Calculated properties

According to LAK on r2SCAN geometries, the 4H polytype of SiC (P6₃mc) with antimony substituted for 2.78% of its silicon atoms (1.3×10²¹ dopants per cm³) (periodic array of neutral dopants, site beside 4 C (quasi-cubic), at the undoped r2SCAN lattice, site symmetry 3m, no spin-orbit coupling) (remark: the same calculation in HSE06 missed its lab check; another form is close in energy, and other methods may prefer it) has a calculated doping-induced band gap change between the host-like band edges of -0.083 eV.

At the r2SCAN level, an O atom (bonded to 4 In; to 3 In without the defect; 3.60 Å from the defect) at interstitial H (charge +1; as a hydroxyl; nearest metals In at 2.7 Å, In at 2.8 Å, In at 2.8 Å, In at 3.0 Å and In at 3.0 Å) in amorphous ternary oxide containing indium and gallium in a mole ratio of 3 to 1 (remark: not checked against measurements; a learned potential made the glass; includes a lasting rearrangement of the glass; without the cell's charged background, about 0.2 eV higher per unit of positive charge; with the core hole its sign may differ) shows an initial-state O 1s core-level binding energy shift relative to the O average in the defect-free film of 0.16 eV and an initial-state ΔBE(O 1s) vs. the same atom without the defect of 0.56 eV.